compound & system & theory & remark & result \\
\hline
bare RuAl (110) substrate & C atom (in C4H10AlO; bonded to H, O and 2 C) of reacted AlMe2(OiPr) (split into C4H10AlO (on Al and Ru) and CH3 (on Ru)), coverage 1.00 per nm² & PBEsol ΔSCF on r²SCAN+rVV10 geometries & its lab check passed, but had no case like this; other products may be lower & E$_B$(C 1s) (E$_F$ = 0, calibrated to one experimental line) 286.63 eV \\
(101) face of alpha-cristobalite SiO$_2$ carrying 4.9 hydroxyls per square nanometre as single silanols & C atom (in C6H20HfN3O3Zr; bonded to 3 H and N; one of 6 alike) of the adsorbed product of the step Zr-O-H* + Hf(NMe2)4 → Zr-O-Hf(NMe2)3* + HNMe2 (earlier: ZrCl4 binds at O-H and loses Cl as HCl, then H2O replaces the grafted group's Cl with OH, releasing HCl (three times)), coverage 0.61 per nm² & PBEsol ΔSCF on r²SCAN+rVV10 geometries & its lab check passed, but had no case like this; the product may have lower forms & C 1s binding energy (referenced to the vacuum level of the adsorbate-free surface, calibrated to one measured line) 290.70 eV \\
bare NiAl (110) substrate & C atom (bonded to 3 H and C; 3.7 Å above the adsorbate-free surface's top heavy atom) of intact adsorbed iPrOH, coverage 1.08 per nm² & r²SCAN ΔSCF on r²SCAN+rVV10 geometries & its lab check passed, but had no case like this; the hole is probably overscreened in this small cell & E$_B$(C 1s) (E$_F$ = 0, calibrated to one experimental line) 285.47 eV \\
fluorine-passivated Si(100)-2×1 surface with a single F on every dimer atom & C atom (in C7H5CoO2; bonded to O and Co) of reacted CoCp(CO)2 (inserted into a surface Si-Si bond), coverage 0.85 per nm² & r²SCAN ΔSCF on r²SCAN+rVV10 geometries & its lab check passed, but had no case like this; other products may be lower; less sure, as electrons probably drifted into a level that the hole pulls down & C 1s binding energy (referenced to the vacuum level of the adsorbate-free surface, calibrated to one measured line) 292.31 eV \\